Simulation summary

PBEsol+DMFT run on CaRuAsF (100) (space group P4/nmm, tetragonal), slab thickness = 8.1 Å finished: largest screened d-shell local moment in the paramagnetic phase = 0.187 Bohr magnetons, maximum instantaneous local moment of a d shell = 1.472 Bohr magnetons, m*/m_band = 1.165
optPBE-vdW run on CaTaGe (space group P4/nmm, tetragonal) finished: calculated bandgap energy = 0.0 eV
GAM run on ilmenite CdSnO3, Be atom occupying a Cd lattice site, 1 out of 8 finished: calculated widest DOS gap near the Fermi level EF = 1.229 eV, calculated gap between the highest occupied and lowest unoccupied levels = 1.229 eV; vs experimental value: undoped CdSnO3 (ilmenite, R-3): band gap 3.07 eV
DFT (r2SCAN) run on V (space group Im-3m), Co substituting for V, 3.12% Co finished: lattice parameter a = 2.972 Å, average distance from the impurity site to the 8 nearest atoms = 2.550 Å, volumetric strain based on volume per atom = -1.030 %
hybrid DFT (HSE06) run on LaCo2Ga5 (100) (space group Immm, orthorhombic), slab thickness = 6.0 Å (remark: doubtful: it includes the strain energy of another functional's geometry) finished: γ_surf = 1.4 J/m²
PET-OMAD-S (machine-learned potential) run on Y2HfGa2 (100) (space group P4/mbm, tetragonal), slab thickness = 10.9 Å finished: γ_surf = 1.5 J/m²
PET-OMat-S (machine-learned potential) run on MnRhP (space group Pnma), (010) surface, 5.4 Å film finished: γ_surf = 1.6 J/m²
DFT (r2SCAN) run on In3Al3P2Sb4 (space group P1, triclinic), neutral Al on the In site (next to 4 Sb), 24-atom host supercell, chemical potentials taken from the elemental phases finished: E_form = -0.4 eV
DFT (r2SCAN) run on Cd2HgZn2Se5 (space group R3m, rhombohedral) finished: effective mass of electrons = 0.07 mₑ
vdW-DF-cx run on Pt2Si (space group P-62m, hexagonal) finished: near-Fermi-level density of states (DOS, window half-width ≈ 0.4 eV) = 0.212 states/eV per atom
hybrid DFT (HSE06) run on ScNiAlN (space group P4/nmm, tetragonal) (remark: doubtful: it includes the strain energy of another functional's geometry) finished: E_f = -1.0 eV/atom
DFT (r2SCAN) run on Cu2Al3 (space group P-3m1, trigonal), In atom occupying an Al lattice site (6-fold site), 1 out of 18 finished: lattice parameter a = 4.134 Å, lattice constant c = 5.005 Å, average distance from the impurity site to the 6 nearest atoms = 2.600 Å, volumetric strain based on volume per atom = 1.903 %
DFT-PBEsol run on VTlF2, (11-20)-oriented slab, thickness ≈ 10 Å, indices referred to the ordered cell, Al substituted for the outermost Tl finished: E_vac − EF = 3.3 eV
DFT-PBEsol run on ZrV2O7 (space group Pa-3), Hf substituting for V, 1 in 8 finished: net magnetic moment of the simulation cell (spin only) = 1 Bohr magnetons, maximum spin magnetic moment on a single atom = 0.080 Bohr magnetons
HSE12 run on Zn2OSe (110) (space group I-42d, tetragonal), slab thickness = 7.2 Å (remark: doubtful: it includes the strain energy of another functional's geometry) finished: γ_surf = 0.5 J/m²
r2SCAN+rVV10 run on Cu2InO4 (space group I41/a), neutral He interstitial, 28-atom cell (remark: doubtful: the smearing may have much effect on the result) finished: net magnetic moment of the simulation cell (spin only) = 3.967 Bohr magnetons
DFT (r2SCAN) run on CrMn2Si (space group P4/mmm, tetragonal) finished: E_f = 0.0 eV/atom
DFT-PBEsol run on Fe5O8 (space group C2/m), (110) surface, 14.3 Å film finished: magnetization M = 1.2 Bohr magnetons per atom
r2SCAN+D3(BJ)-ATM run on Pd8InSn2 (001) (space group Immm, orthorhombic), slab thickness = 18.2 Å finished: E_vac − EF = 4.7 eV
HISS run on Mg4In5Ga, (001)-oriented slab, thickness ≈ 14 Å, indices referred to the ordered cell, Hg substituted for the outermost In finished: E_vac − EF = 3.9 eV
DFT-PBEsol run on Y6ZrO12 (space group R-3) finished: near-Fermi-level density of states (DOS, window half-width ≈ 0.4 eV) = 0.746 states/eV per atom
DFT (LDA) run on InGa4P4As (space group Imm2, orthorhombic), Sn atom occupying a Ga lattice site (site 3 of 4), 1 out of 12 (remark: doubtful: it includes the strain energy of another functional's geometry) finished: energy of substitution = 1.7 eV
DFT (r2SCAN) run on D022 NbAl3 (space group I4/mmm), As substituting for Al (site 1 of 2), 1 in 27 finished: energy of substitution = 1.4 eV
r2SCAN+D3(BJ) run on Sr2CuSi2O7 (space group P-42_1m, tetragonal), N atom occupying an O lattice site (site 1 of 3), with 7.14% nitrogen finished: net magnetic moment of the simulation cell (spin only) = 3 Bohr magnetons, maximum spin magnetic moment on a single atom = 0.718 Bohr magnetons
DFT-PBEsol run on Na2SrO2 (space group P-3m1, trigonal) finished: E_f = -1.8 eV/atom
MACE-MPA-0 (machine-learned potential) run on Rh2In2Sn (space group P4/mbm) finished: E_f = -0.3 eV/atom
SG4 run on CuO (space group P42/mmc), Te substituting for Cu, 1 in 16 (remark: doubtful: it includes the strain energy of another functional's geometry) finished: energy of substitution = 0.4 eV
vdW-DF-cx run on In2Te5(II) (space group C2/c, monoclinic) (remark: doubtful: it includes the strain energy of another functional's geometry) finished: E_f = -0.2 eV/atom; vs experimental value: In2Te5 (phase not stated): formation enthalpy -191.7 kJ/mol, or -0.2838 eV/atom
DFT (r2SCAN) run on Ca4Au5In (space group P4/mmm), (110) surface, 5.0 Å film finished: γ_surf = 0.6 J/m²
PBEsol+SOC run on α-quartz SiO2 (space group P3221), Cd substituting for Si, 1 in 18 finished: net magnetic moment of the simulation cell (spin only) = 1.999 Bohr magnetons, maximum spin magnetic moment on a single atom = 0.353 Bohr magnetons, maximum absolute m_orb over all atomic sites = 0.023 Bohr magnetons
TM run on NiPd2Fe (space group P4/mmm, tetragonal) finished: calculated bandgap energy = 0.0 eV
HSE06+D3(BJ) run on Hf2Sn3S4Se6 (space group P3m1, trigonal), neutral Sn self-interstitial, 45 atoms per supercell finished: calculated widest DOS gap near the Fermi level EF = 0.752 eV, calculated gap between the highest occupied and lowest unoccupied levels = 0.000 eV